Computed values

| Formula | Symmetry | Case | Method | Result |
|---|---|---|---|---|
| cubic TiZr3O | Pm-3m | - | r²SCAN | average volume per atom 17.9 Å3/atom |
| orthorhombic NaB3H8 | Pmn2_1 | - | r²SCAN+rVV10 | formation energy -0.21 eV per atom |
| Be2SeS | P-4m2 | - | DD-RSH-CAM | calculated Eg (DD-RSH-CAM) 3.95 eV |
| KCuHfS3 | Cmcm | (011) surface | r²SCAN | γ_surf 0.49 J/m^2 |